First-principles data

According to DFT-PBEsol, Pb4Te3Se [Pm-3m, cubic] (+2% uniaxial strain parallel to [110]) has a density of 8.312 g/cm³, a mean distance to the nearest neighbour of 3.175 Å, a shortest distance from Se to its first shell of neighbours of 3.175 Å, a longest distance from Se to its first shell of neighbours of 3.187 Å and a mean transverse strain of -0.656 %.
According to DFT-PBE, Hf2ZrNbN4 [Pmm2, orthorhombic] has a density of 10.71 g/cm³, a mean distance to the nearest neighbour of 2.234 Å, a lattice constant a of 3.193 Å, a lattice constant b of 4.525 Å, a lattice constant c of 6.410 Å and a mean distance from the Nb site to its 6 nearest neighbours of 2.283 Å.
At the DFT-PBE level, Sc2LuAlO6 [R3, rhombohedral] shows a density of 5.628 g/cm³, a mean distance to the nearest neighbour of 2.006 Å, a lattice constant a of 5.331 Å, a lattice constant c of 13.95 Å and a mean distance from the Sc site to its 6 nearest neighbours of 2.144 Å.
According to DFT-PBEsol, PbSi3Ge4 [P3m1, trigonal] has a density of 5.163 g/cm³, a mean distance to the nearest neighbour of 2.436 Å, a lattice constant a of 4.010 Å, a lattice constant c of 26.88 Å and a mean distance from the Pb site to its 4 nearest neighbours of 2.652 Å.
According to DFT-r2SCAN, Ag2PbGeSe4 [Ama2] has a density of 6.547 g/cm³, a mean distance to the nearest neighbour of 2.502 Å, a lattice constant a of 10.55 Å, a lattice constant b of 10.82 Å, a lattice constant c of 7.207 Å and a mean distance from the Se site to its first shell of neighbours of 2.546 Å.
According to DFT-PBE, Ti3SiGe4 [P-43m, cubic] has a density of 3.894 g/cm³, a mean distance to the nearest neighbour of 2.478 Å, a lattice constant a of 5.820 Å and a mean distance from the Ti site to its 4 nearest neighbours of 2.550 Å.
According to DFT-PBE, CrN [P-6m2] has a density of 6.803 g/cm³, a mean distance to the nearest neighbour of 2.018 Å, a lattice constant a of 2.678 Å, a lattice constant c of 2.594 Å and a mean distance from the Cr site to its 6 nearest neighbours of 2.018 Å. As measured, CrN (fcc, Fm-3m) has a density of 6.12 g/cm³.
At the DFT-PBEsol level, LaB6 (lanthanum hexaboride) [Pm-3m, cubic] (ε_biax = -1.5% in the (001) plane) shows a density of 4.939 g/cm³, a mean distance to the nearest neighbour of 1.825 Å, a shortest distance from B to its first shell of neighbours of 1.621 Å, a longest distance from B to its first shell of neighbours of 1.745 Å and a strain normal to the (001) plane of 0.163 %. Measurements on unstrained LaB6 (Pm-3m) find a density of 4.76 g/cm³.
According to DFT-PBE, MgZn4Se5 [R3m, rhombohedral] has a density of 4.663 g/cm³, a mean distance to the nearest neighbour of 2.491 Å, a lattice constant a of 4.089 Å, a lattice constant c of 50.20 Å and a mean distance from the Se site to its 4 nearest neighbours of 2.507 Å.
At the DFT-PBE level, IrNiSi [F-43m] shows a density of 10.84 g/cm³, a mean distance to the nearest neighbour of 2.404 Å, a lattice constant a of 5.551 Å and a mean distance from the Ir site to its 4 nearest neighbours of 2.404 Å.
According to PBE+D3(BJ), Cr4SeTe3 [P4mm, tetragonal] (remark: not the ground state) has a density of 6.871 g/cm³, a mean distance to the nearest neighbour of 2.512 Å, a lattice constant a of 3.569 Å, a lattice constant c of 12.71 Å and a mean distance from the Cr site to its 8 nearest neighbours of 2.536 Å.
According to DFT-PBE, CoAl [R-3m] (spins alternating (10-11) planes) has a density of 5.833 g/cm³ and a mean distance to the nearest neighbour of 2.488 Å. In experiments on CoAl (Pm-3m), the density is 6.04 g/cm³ (given as specific gravity).
At the DFT-PBE level, VAlN [P4/nmm, tetragonal] shows a density of 4.452 g/cm³, a mean distance to the nearest neighbour of 2.041 Å, a lattice constant a of 2.866 Å, a lattice constant c of 8.350 Å and a mean distance from the V site to its 5 nearest neighbours of 2.047 Å.
At the DFT-r2SCAN level, Zn3Se2Te [P63mc, hexagonal] shows a density of 5.405 g/cm³, a mean distance to the nearest neighbour of 2.484 Å, a lattice constant a of 4.109 Å, a lattice constant c of 20.24 Å and a mean distance from the Zn site to its 4 nearest neighbours of 2.523 Å.
According to DFT-PBEsol, NaCl-type cesium iodide (ε_biax = +3% in the (001) plane) has a density of 3.664 g/cm³, a mean distance to the nearest neighbour of 3.799 Å, a shortest distance from Cs to its first shell of neighbours of 3.799 Å, a longest distance from Cs to its first shell of neighbours of 3.937 Å and a strain normal to the (001) plane of -0.613 %. Experimentally, unstrained CsI (cubic, Pm-3m) has a density of 4.51 g/cm³ (298 K).
According to DFT-PBE, In3Ga2Sb2As3 [R3m, rhombohedral] has a density of 5.288 g/cm³, a mean distance to the nearest neighbour of 2.631 Å, a lattice constant a of 4.385 Å, a lattice constant c of 53.86 Å and a mean distance from the Sb site to its 4 nearest neighbours of 2.746 Å.